DFT results

Mo2RuTe4 (P-1), (010) surface, 13.9 Å film
functional: LDA
remark: doubtful: it includes the strain energy of another functional's geometry
surface formation energy: 0.38 J m-2

Mg2Nb2O7 (C2/m), (110) surface, 10.4 Å film
functional: HSEsol
ionisation energy: 8.31 eV

zircon-type scandium arsenate
functional: PBEsol
cell volume per atom: 11.6 Å³ per atom

Li$_{2}$HfCl$_{6}$ (lithium hafnium chloride) (R-3, #148), 2D sheet, 1L
functional: HISS
calculated minimum direct band gap: 6.481 eV

Ti$_{2}$Ni$_{2}$Ga (P4/mbm, #127), (101) slab, 9.6 Å thick layer
functional: MACE-MPA-0 (machine-learned potential)
surface formation energy: 1.89 J m-2

Zr$_{2}$IrZn (P2$_{1}$/m, #11), (010) slab, 6.5 Å thick layer
functional: r²SCAN
D(E) averaged from about 0.2 eV below to about 0.2 eV above E$_{F}$: 0.702 states/eV per atom

NiCu5Al2 (Fddd)
functional: r²SCAN
unit-cell edge length a: 7.112 Å
cell parameter along the b axis: 7.114 Å
lattice parameter c: 14.98 Å

Hf$_{4}$Zr$_{8}$Nb$_{4}$CN$_{15}$ (Cm, #8)
functional: OFR2
D(E) averaged from about 0.4 eV below to about 0.4 eV above E$_{F}$: 0.368 states/eV per atom